According to r2SCAN meta-GGA, tetragonal TaIr5Al4 [P4/mmm, tetragonal] has a tantalum 5d occupation number per atom of 3.9, an occupied Ta 5d band center relative to the Fermi level of -2.93 eV, an iridium 5d occupation number per atom of 8.1, an occupied Ir 5d band center relative to the Fermi level of -3.77 eV, an aluminum 3p occupation number per atom of 2.2 and an occupied Al 3p band center relative to the Fermi level of -5.34 eV.